Simulation summary

amorphous Al2O3 with 7.2 OH per nm², MoCl5 adsorbed on a full inhibitor layer of hexanethiol (bound by HexSH + OH* → C6H13S* + H2O; 4.5 per nm²), less one molecule per cell,, 1.11 nm² cell, gas at 10 Pa | transition-state theory on r2SCAN+rVV10 (remark: not checked against measurements; one patch of a glass that a learned potential made; the slab has a lower form; with estimated vibrations) | log10 of the equilibrium fractional coverage by the intact molecule at 400 °C, ignoring reactions -6.8
clean (110) surface of molybdenum, HfCl4 adsorbed on a full inhibitor layer of butylphosphonic acid (bound by BuPO3H2 → PC4H10O3* + ½ H2; 5.9 per nm²), less one molecule per cell,, 1.54 nm² surface unit cell, gas-phase pressure of 10 Pa | transition-state theory on optB88-vdW//r2SCAN+rVV10 (remark: not checked against measurements; the reference layer relaxed to a lower form; with estimated vibrations) | log10 of the equilibrium fractional coverage by the intact molecule at 250 °C, ignoring reactions -8.4